1. polar orthorhombic (Pca21) ZrO2 with Y on 3.12% of the cation sites, Ga on 3.12% of the cation sites and compensating vacancies on 1.56% of the O sites, stress-free, one quasi-random Zr30YGaO63 cell, uniform polarization reversal through the tetragonal structure: r²SCAN+rVV10 saddle-point volume per cation site 33.97 Å^3, calculated bandgap energy (at the transition state) 4.20 eV